Q: What does PBEsol give for Bi₂O₂Te (bismuth oxytelluride) (space group I4/mmm, No. 139) (under biaxial strain of -0.8% in the (001) plane)?
A: The electronic density of states near the Fermi level (within about 0.2 eV) is 0.062 states/eV per atom, the energy difference ΔE with respect to the unstrained lattice is 1.402 meV atom⁻¹ and the mean in-plane stress σ∥ (positive = tensile) is -1.409 GPa.